Computed values

Crystal & Symmetry & Theory & Magnetic moment per atom [μ_B/atom] \\
\hline
monoclinic cesium plutonyl chloride & No. 12 & r2SCAN+U & 0.22 \\
orthorhombic Cr3 Ge1 N1 & No. 63 & DFT-r2SCAN & 0.00 \\
orthorhombic Co1 Ir3 & No. 44 & DFT-r2SCAN & 0.77 \\
tetragonal Ga1 Pd14 V1 & No. 123 & DFT-r2SCAN & 0.05 \\